DFT results

* the second transition state in the aqueous cleavage of the Sc-O bond of Sc(OH)2(H2O)-OSc(OH)2(H2O) (a cluster model of Sc2O3) by H2O2 (keeping its O-O bond), 3 further explicit waters, etchant at 1 mol/L, a path on which the metal first binds the new group; at this point: H transfer: ωB97M-V/SMD//B3LYP-D4 Sc-O Wiberg bond order (bond to the leaving group) 0.41, intrinsic atomic orbital charge on the central Sc 1.34 e, intrinsic atomic orbital charge on the leaving O -0.85 e
* the second transition state in the aqueous cleavage of the Sc-O bond of Sc(OH)F(H2O)-OSc(OH)2(H2O) (a cluster model of Sc2O3) by HF with H3O⁺, 3 further explicit waters, etchant at 1 mol/L, its parts already together, a path on which the metal first binds the new group; at this point: Sc-O breaks: ωB97M-V/SMD//B3LYP-D4 Sc-O Wiberg bond order (bond to the leaving group) 0.06, intrinsic atomic orbital charge on the central Sc 1.49 e, intrinsic atomic orbital charge on the leaving O -0.83 e